K4CdCl6 (R-3c), neutral Cd interstitial, 44-atom cell by hybrid DFT (HSE06) → calculated E_LUMO − E_HOMO 2.892 eV